monoclinic ZrO2 in P2_1/c, vanadium at the zirconium position, charge 0, spin 1/2, about C1 symmetry, nucleus: Zr with 7 O at 2.07 to 2.28 Å, 3.31 Å from the atom with the most spin by DD-PBE0 on HSE06 geometries (remark: not checked against measurements) → quadrupolar coupling constant of ⁹¹Zr -29.5 MHz
ZrHfO4 in Pc, (Ta_Hf–Al_Zr) defect complex, polar orthorhombic phase, Hf and Zr in alternate (001) planes, charge -1, spin 1/2, about C1 symmetry, nucleus: Zr with 7 O at 2.05 to 2.31 Å, 3.43 Å from the atom with the most spin by r2SCAN on HSE06 geometries (remark: not checked against measurements) → quadrupolar coupling constant of ⁹¹Zr 19.4 MHz